## MoLiPO5 (space group Pnma), +0.5% biaxial strain parallel to (100)
DFT (LDA) results
atomic volume: 10.8 Å3/atom

## Hg6SSe2Te3 (space group P3m1)
PET-OMat-S (machine-learned potential) results
bulk modulus B: 36 GPa